Simulation summary

At the RPBE level, ordered Ag₂PbSi₀.₅Ge₀.₅S₄ [C2, #5] (remark: doubtful: it includes the strain energy of another functional's geometry) shows an energy of mixing from Ag2PbGeS4 and Ag2PbSiS4 in the Aem2 structure of -0.558 meV/atom.